Calculated properties

Crystal; Symmetry; Theory; Average volume per atom [A^3/atom]
TiCrC; P4/nmm; r²SCAN+rVV10; 11